First-principles data

zinc-blende ZnS (F-43m), Al on Zn's site, in its lowest form at each charge / r2SCAN (remark: not checked against measurements) / relaxation volume (charge +1, Fermi level at the valence band top) 3.1 Å³ / relaxation volume (charge +1, Fermi level at the conduction band bottom) 12.5 Å³ / slope of the formation energy with tensile biaxial strain in the (001) plane (charge +1, Fermi level at the valence band top) -12 meV/% / slope of the formation energy with tensile strain under uniaxial stress along [110] (charge +1, Fermi level at the valence band top) -6 meV/%
WF6(ads) on a-HfO2, OH site density 6.7 /nm², molecular adsorption, coverage 0.84 nm⁻² / HSE06-D3//r2SCAN+rVV10 (remark: not checked against measurements; partly dissociated, with a bond stretched by over 18%; one small patch, and a learned potential made the glass; a bond of the surface opens) / adsorption energy (negative if bound) -1.92 eV
gas-phase dissociative electron attachment e⁻ + SiMe2(OH) → SiMe(OH)⁻ + CH3 / ωB97M-V//ωB97X-D3(BJ) (remark: not checked against measurements) / thermochemical threshold energy at 0 K 2.18 eV
product complex of the gas-phase protolysis Rh(acac)(cod) + HI → Rh(cod)I + Hacac, singlet; Hacac: acetylacetone (enol), acac: acetylacetonate, cod: 1,5-cyclooctadiene / PBE0-D3(BJ)//ωB97X-D3(BJ) (remark: not checked against measurements) / enthalpy at 298 K relative to the separated reactants -79.2 kJ/mol
aqueous cleavage of the Si-O bond of Si(CH3)3-OSi(OH)3 (a cluster model of a silylated oxide or low-k film) by HO2⁻ (keeping its O-O bond), extra explicit waters: 3, etchant: 1 M, mechanism: associative / ωB97M-V/C-PCM//B3LYP-D4 (remark: this method missed its lab check) / Gibbs energy barrier at 25 °C (largest rise from the reactants or any minimum reached first) 76.7 kJ/mol / log10 of the Eyring rate per bond in s⁻¹ (25 °C, 1 mol/L of etchant) -0.6
the gas-phase reaction Ir(hfac)(chd) → Ir(hfac) + chd, chd: 1,3-cyclohexadiene, hfac: hexafluoroacetylacetonato / PBE0-D3(BJ) / shortest Ir-C distance to the leaving ligand in the reactant 2.073 Å / longest Ir-C distance to the leaving ligand in the reactant 2.108 Å / total Wiberg-Mayer bond order to the leaving ligand 2.19 / Bader charge on the leaving ligand in the reactant -0.04 e / electronic dissociation energy to unrelaxed fragments 642 kJ/mol
gaseous TaCl3(OEt), name: trichloro(ethoxo)tantalum / ωB97M-V without VV10//ωB97X-D3(BJ) / dipole moment 3.86 D
aqueous cleavage of the Si-N bond of Si(OPO(OH)2)(OH)2-NHSiH3 (a cluster model of nitride in phosphoric acid) by acid hydrolysis with H3O⁺, extra explicit waters: 3, etchant: 1 M, mechanism: associative / ωB97M-V/SMD//B3LYP-D4 (remark: this method missed its lab check; ωB97M-V's Si-N barriers are far below those from measured etch rates) / gas-phase electronic part of the Gibbs energy barrier at 25 °C -58.7 kJ/mol / continuum solvation part of the Gibbs energy barrier at 25 °C 0.3 kJ/mol / zero-point part of the Gibbs energy barrier at 25 °C 19.1 kJ/mol / thermal enthalpy part of the Gibbs energy barrier at 25 °C -6.2 kJ/mol / entropic (-TΔS) part of the Gibbs energy barrier at 25 °C 68.5 kJ/mol
GaN(0001), with three Cl for every four top Ga atoms, etch step *GaCl + *N + HF(g) + H2O(g) → *GaCl-F + *N-H + H2O(g) (HF splitting its H-F bond over GaCl and N, with H2O as the proton's relay), initial first coordination shell of one N: four Ga neighbors at 1.93, 1.94, 1.95, 1.98 Å, in-plane cell area 1.05 nm² / rev-vdW-DF2//r2SCAN+rVV10 (remark: not checked against measurements; a higher saddle may lie on the way; other bonds change too; the polar slab has an unscreened field; the product isn't quite the equation's; the saddle covers only a later part of the step; the saddle covers only part of the step) / reverse barrier (from the adsorbed products) 0.92 eV
amorphous InGaZnO4 (cooled at 3 K/ps), O atom (bonded to 1 In, 2 Ga and 1 Zn at 1.93 to 2.46 Å), defect-free, quenched sample 7 / r2SCAN with semicore states (remark: such values missed their lab check; a learned potential made the glass; the sign means little, as η is near 1) / quadrupole coupling C_Q of ¹⁷O -2.65 MHz
the reaction RuHCl3* → RuCl3* + H* on Al-terminated RuAl(100) / RPBE//rev-vdW-DF2 / activation barrier from the adsorbed reactant 1.32 eV
a-InGaZnO (In:Ga:Zn = 5:1:6), O atom (bonded to 2 In and 2 Zn; 3.62 Å from the defect) at interstitial H (charge +1; as a hydroxyl; nearest metals Zn at 2.6 Å, Ga at 2.7 Å, Zn at 2.8 Å, Zn at 2.8 Å and In at 2.9 Å) / HSE06 on r2SCAN geometries (remark: such values missed their lab check; a learned potential made the glass) / quadrupole coupling C_Q of ¹⁷O -2.64 MHz
3C-carborundum (F-43m, cubic), nitrogen at an interstitial site, 3C polytype, charge +2, spin 1/2, about C2v symmetry, nucleus: C with 4 Si at 1.83 to 1.90 Å, 2.72 Å from the atom with the most spin, mean of 4 alike / r2SCAN on HSE06 geometries / net spin on the atom (in its Voronoi cell) 0.019 electrons
reaction GaBr3(C2H4)(g) + e⁻ → GaBr2(C2H4)⁺(g) + Br⁻(g) + e⁻ / r2SCAN-D4//ωB97X-D3(BJ) (remark: not checked against measurements) / thermochemical threshold energy at 0 K 7.16 eV
tetragonal Li1 Pd2 Tl1 (I4/mmm, tetragonal), after r2SCAN structural relaxation / r2SCAN / product ρλ of resistivity and mean free path (constant mean free path, along a) 17.5 ×10⁻¹⁶ Ω m² / product ρλ of resistivity and mean free path (constant mean free path, along c) 7.74 ×10⁻¹⁶ Ω m² / product ρλ of resistivity and mean free path (constant mean free path, from the conductivity's mean over directions) 12.3 ×10⁻¹⁶ Ω m²
Al2O3/Al0.25Ga0.75N(0001) stack, Al atom (bonded to 3 O at 1.75 to 1.85 Å and 1 Al at 2.66 Å; 1.7 Å from the defect's centre; 4.6 Å into the amorphous Al2O3 from the interface at the Ga face (0001) of Al0.25Ga0.75N) at an O vacancy (charge 0; 4.8 Å into the amorphous Al2O3 from the interface at the Ga face (0001) of Al0.25Ga0.75N) in a stack / HSE06 ΔSCF (remark: atoms' shifts narrowly missed their lab check; one small model of the interface; the glass has partly ordered; atoms move off their sites; the frozen core made Al's shifts 12% off in test molecules; includes this model's interface dipole) / core-level Al 2p binding-energy shift (relative to the mean line inside the Al0.25Ga0.75N without the defect) 0.23 eV
amorphous Ga-Zn mixed oxide with a molar Ga-to-Zn ratio of 2:1, O vacancy holding one H (charge 0; as H on metal; the missing O was bonded to 2 Ga and 1 Zn; nearest metals Ga at 1.8 Å, Ga at 2.1 Å, Zn at 2.4 Å, Ga at 3.6 Å and Ga at 3.6 Å) / HSE06 (remark: not checked against measurements; a learned potential made the glass; it may ionize in a larger cell) / energy relative to the mean of the two neighbouring charge states (positive if this form is never stable) 0.64 eV
cubic hafnium(III) nitride (Fm-3m, cubic), sulfur atoms randomly occupying nitrogen lattice sites, concentration 6% on the nitrogen sublattice, 2.9 per 100 sites overall / PBEsol / shortest distance from S to the nearest S 3.01 Å / shortest distance from S to the nearest N 3.09 Å / shortest distance from S to the nearest Hf 2.36 Å / shortest distance from N to the nearest N 3.05 Å / shortest distance from N to the nearest Hf 2.11 Å / shortest distance from Hf to the nearest Hf 2.91 Å
clean, distorted cubic TaN(100) surface, Si atom (in C3H9Si; bonded to 3 C, and to N of the surface) of reacted SiMe3(NMe2) (split into C3H9Si (on N) and C2H6N (on Ta)), 0.65 nm⁻² coverage / r2SCAN ΔSCF on r2SCAN+rVV10 geometries (remark: its lab check passed, but had no case like this; the thin slab distorts; the surface is metastable, as it has a lower form; the slab is probably too thin, so it may be 0.4 eV off; other products may be lower) / core-level Si 2p3/2 binding energy (from the Fermi level, calibrated to one measured line) 101.45 eV
SiClN(CH3)2 on the Ni/Si-terminated NiSi(010) surface (b < a < c setting) / rev-vdW-DF2 / shortest bond from adsorbate N to surface Si 1.95 Å / shortest bond from adsorbate Si to surface Ni 2.25 Å / shortest bond from adsorbate Si to surface Si 2.37 Å / longest C-N bond length within the adsorbate 1.50 Å / N-Si bond length within the adsorbate 1.94 Å / Si-Cl bond length within the adsorbate 2.11 Å
inner-sphere complex formation in water ([Al(H2O)6]³⁺ + F⁻ ⇌ [AlF(H2O)5]²⁺ + H2O) / r2SCAN-D4/SMD//B3LYP-D4 with 12 explicit outer waters (remark: the same calculation in ωB97M-V/SMD missed its lab check; the method's mean absolute error on like measurements is 1.9 log units) / log10 of the binding constant at 25 °C 5.9
Al(CH3)Cl2* dissociation into AlCl2* and CH3* on Mo(321) / optB88-vdW//rev-vdW-DF2 (remark: this method puts whole depositions too far uphill) / reaction energy (each species adsorbed separately) -0.48 eV
organosilica glass (SiCOH) with Si:CH3 = 3:2 (model composition Si27C18O45H54), reaction Si-CH3 + H2O → Si-OH + CH4 of one molecule with one Si-CH3 bond, before the molecule arrives at one representative 1.84 Å Si–C bond, attacked Si coordinated by 3 O and 1 C, leaving C by 3 H and 1 Si at 109°, 110° and 113° to that bond / r2SCAN+rVV10 (remark: the glass is a bond-switching model) / Bader charge of the attacked Si 3.16 e / Bader charge of the leaving C -0.77 e
Mg in place of one Ru atom 2.1 Å below the Ru(0001) surface / r2SCAN+rVV10 on rescaled rev-vdW-DF2 geometries (remark: the same calculation in rev-vdW-DF2 missed its lab check on pure metals) / substitution energy (Mg taken from solid Mg, Ru returned to solid Ru) 0.52 eV / segregation energy (from the like site 4.2 Å deep, negative if this site is favored) -0.16 eV
ferroelectric LiTaO3 (R3c), interstitial Ru, with the pure elements as reservoirs / rev-vdW-DF2 with HSE06 band edges (remark: a lower state may be missing; not checked against measurements) / formation energy with Fermi level in mid gap 1.82 eV / most stable charge with Fermi level in mid gap 2 e
single interstitial Sr atom in a-SiO2, charge q = +2, average of all cells / PBEsol on r2SCAN geometries (remark: not checked against measurements; a learned potential made the glass) / barrier to migrate 10 Å from its lowest site 1.10 eV
reaction Zr(N(CH3)2)(Cp)* → Zr(Cp)* + N(CH3)2* on Si-terminated ZrSi2(021) (axes c < a < b) / RPBE//rev-vdW-DF2 (remark: this method puts whole depositions too far uphill) / reaction energy (each species adsorbed separately) -0.91 eV
the reaction 1/2 [CoCl2]2(g) + 6 SiH3Cl(g) → CoSi2(s) + 4 SiCl2(g) + 9 H2(g) / ωB97M(2) with measured sublimation enthalpies and rev-vdW-DF2's formation energy of the solid (remark: the same calculation in ωB97M-V missed its lab check) / reaction enthalpy at 298 K 2.40 eV
zinc-blende Si0.5Ge0.5, vacancy on the silicon sublattice, an ordered alloy, charge -2, spin 1, about C3v symmetry, nucleus: Ge with 4 Si at 2.40 to 2.41 Å, 4.1 Å from the atom with the most spin, mean of 3 alike / HSE06 (remark: the ground state is unsure) / net spin on the atom (in its Voronoi cell) 0.024 electrons / net s spin on the atom (in its PAW sphere) 0.002 electrons / net p spin on the atom (in its PAW sphere) 0.012 electrons / net d spin on the atom (in its PAW sphere) 0.001 electrons
the transition state for diffusion of O into the Si-terminated NbSi2(10-12) surface, the most weakly bound atom of an adsorbed layer of 4.9 O atoms/nm² (5 per cell), with the others left on the surface, between its most stable site on the surface and that up to 2.15 Å deep / rev-vdW-DF2 (remark: the saddle leads to a state with another adatom moved) / height of O above the clean surface's top atoms -0.99 Å / distance from O to the nearest Si 1.78 Å / distance from O to the nearest other O of the layer 2.35 Å / Bader charge of O -1.56 e
wurtzite-type ZnO with beryllium substituted on 16.7% of the cation sites, cell relaxed to zero stress, single Zn40Be8O48 SQS, all units switched together via the layered hexagonal phase / PBEsol (remark: the same calculation in r2SCAN+rVV10 missed its lab check; real films switch at far lower fields) / intrinsic coercive field from the path's steepest slope (forward) 23.7 MV/cm / intrinsic coercive field from the path's steepest slope (backward) 24.0 MV/cm
HfO2 in the tetragonal P42/nmc phase with 6.25% lanthanum and 6.25% niobium substitution on the cation sublattice, fully relaxed Hf28La2Nb2O64 supercell, one special quasi-random structure / r2SCAN+rVV10 (remark: the tetragonal cell is distorted, and is tetragonal only on average) / mean Born effective charge of La 4.27 e / mean Born effective charge of Hf 5.28 e / mean Born effective charge of Nb 5.93 e / mean Born effective charge of O -2.63 e